DFT results

TASK on r2SCAN geometries predicts that InAs (F-43m) with Ge on 3.12% of the As sites (5.6×10²⁰ cm⁻³) (periodic array of neutral dopants, at the undoped r2SCAN+rVV10 lattice, no spin-orbit coupling) (remark: not checked against measurements) has a Fermi level position below the valence band maximum of the undoped host at the same hole concentration with a jellium background of 0.187 eV.
HSE06 on r2SCAN geometries gives In-doped Ge (Fd-3m, 8.1×10²⁰ cm⁻³, 1.85 at.% substitutional In) (periodic charge-neutral doping, pristine r2SCAN lattice constants, SOC not included, using the L-valley conduction band edge) (remark: not checked against measurements) a rigid-band Fermi energy measured downward from the valence band edge of the dopant-free host at matched hole density of 0.358 eV and a rigid-band DOS at EF of the host at the same p-type carrier concentration of 3.7e+21 per eV per cm³.
r2SCAN on r2SCAN+rVV10 geometries gives Ta-doped 2H-WSe2 (P63/mmc) with 3.12% of W sites substituted (5.0×10²⁰ cm⁻³) (layered bulk, neutral dopants in a periodic supercell, undoped r2SCAN+rVV10 lattice parameters, without SOC) (remark: not checked against measurements; the sampled k-points may miss some valleys) a Fermi level position below the valence band maximum of the undoped host at the same hole concentration with a jellium background of 0.257 eV.
HSE06 on r2SCAN geometries gives InAs (F-43m) with Ge on 6.25% of the As sites (1.1×10²¹ cm⁻³) (periodic array of neutral dopants, at the undoped r2SCAN+rVV10 lattice, no spin-orbit coupling) (remark: not checked against measurements) a Fermi level position below the valence band maximum of the undoped host at the same hole concentration with a jellium background of 0.299 eV.
TASK on r2SCAN geometries gives P-site-doped InP (F-43m) with 7.3×10²⁰ Si atoms per cm³ (3.7% of that sublattice) (without spin-orbit coupling, r2SCAN+rVV10 cell size and shape kept as before doping, periodically spaced neutral dopants) (remark: not checked against measurements) an εv − εF of 0.198 eV and an E_CBM − EF of 1.880 eV.
HSE06 on r2SCAN+rVV10 geometries predicts that 2H-WS2 (P63/mmc) with V on 4.17% of the W sites (7.7×10²⁰ cm⁻³) (bulk layered crystal, periodic array of neutral dopants, at the undoped r2SCAN+rVV10 lattice, no spin-orbit coupling) (remark: not checked against measurements) has an εv − εF of 0.440 eV and an E_CBM − EF of 1.924 eV.
LAK on r2SCAN geometries gives In-site-doped InAs (F-43m) with 2.8×10²⁰ Zn atoms per cm³ (1.56% of that sublattice) (without spin-orbit coupling, r2SCAN+rVV10 cell size and shape kept as before doping, periodically spaced neutral dopants) (remark: not checked against measurements) an εv − εF of 0.109 eV and an E_CBM − EF of 0.695 eV.
LAK on r2SCAN geometries predicts that SiGe (F-43m) with In on 0.926% of the Si sites (2.2×10²⁰ cm⁻³) (ordered alloy, periodic array of neutral dopants, at the undoped r2SCAN lattice, no spin-orbit coupling) (remark: not checked against measurements) has a Fermi level position below the valence band maximum of the undoped host at the same hole concentration with a jellium background of 0.134 eV.
LAK on r2SCAN geometries gives B-doped Ge (Fd-3m, 8.1×10²⁰ cm⁻³, 1.85 at.% substitutional B) (periodic charge-neutral doping, pristine r2SCAN lattice constants, SOC not included, using the L-valley conduction band edge) (remark: not checked against measurements) a Fermi level position below the valence band maximum of the undoped host at the same hole concentration with a jellium background of 0.357 eV.
TASK on r2SCAN geometries predicts that B-substituted Si3Ge (P-4m2, 2.08% of Ge atoms replaced, dopant density 2.5×10²⁰ cm⁻³) (periodically doped ordered alloy, neutral impurities, r2SCAN cell parameters from before doping, excluding SOC) (remark: not checked against measurements) has an εv − εF of 0.162 eV and an E_CBM − EF of 0.916 eV.
TASK on r2SCAN+rVV10 geometries predicts that Ta-doped 2H-MoSe2 (P63/mmc) with 2% of Mo sites substituted (3.2×10²⁰ cm⁻³) (layered bulk, neutral dopants in a periodic supercell, undoped r2SCAN+rVV10 lattice parameters, without SOC) (remark: not checked against measurements) has a rigid-band Fermi energy measured downward from the valence band edge of the dopant-free host at matched hole density of 0.190 eV and a rigid-band DOS at EF of the host at the same p-type carrier concentration of 2.6e+21 per eV per cm³.
HSE06 on r2SCAN+rVV10 geometries predicts that Ta-doped 2H-WSe2 (P63/mmc) with 4.17% of W sites substituted (6.7×10²⁰ cm⁻³) (layered bulk, neutral dopants in a periodic supercell, undoped r2SCAN+rVV10 lattice parameters, without SOC) (remark: not checked against measurements; the sampled k-points may miss some valleys) has a Fermi level position below the valence band maximum of the undoped host at the same hole concentration with a jellium background of 0.310 eV.
TASK on r2SCAN geometries gives hexagonal SiC (4H, P6₃mc) with 1.0×10²¹ B atoms/cm³ occupying 2.08% of the C positions (neutral dopant in a periodic supercell, quasi-cubic site with 4 Si neighbors, undoped r2SCAN lattice parameters, 3m site symmetry, without SOC) (remark: not checked against measurements; another form is close in energy, and other methods may prefer it) a rigid-band Fermi energy measured downward from the valence band edge of the dopant-free host at matched hole density of 0.168 eV and a rigid-band DOS at EF of the host at the same p-type carrier concentration of 9e+21 per eV per cm³.
LAK on r2SCAN geometries predicts that C-doped InP (F-43m, 6.25% of P sites substituted, 1.2×10²¹ cm⁻³) (without spin-orbit coupling, r2SCAN+rVV10 cell size and shape kept as before doping, periodically spaced neutral dopants) (remark: not checked against measurements) has a Fermi level position below the valence band maximum of the undoped host at the same hole concentration with a jellium background of 0.256 eV.
TASK on r2SCAN geometries predicts that Cd-doped InP (F-43m, 6.25% of In sites substituted, 1.2×10²¹ cm⁻³) (without spin-orbit coupling, r2SCAN+rVV10 cell size and shape kept as before doping, periodically spaced neutral dopants) (remark: not checked against measurements) has a Fermi level position below the valence band maximum of the undoped host at the same hole concentration with a jellium background of 0.283 eV.
DFT-r2SCAN predicts that Ge:Al (Fd-3m, 3.12 at.% substitutional, N_Al = 1.4×10²¹ cm⁻³) (periodic charge-neutral doping, pristine r2SCAN lattice constants, SOC not included, using the L-valley conduction band edge) (remark: not checked against measurements) has a Fermi level position below the valence band maximum of the undoped host at the same hole concentration with a jellium background of 0.492 eV.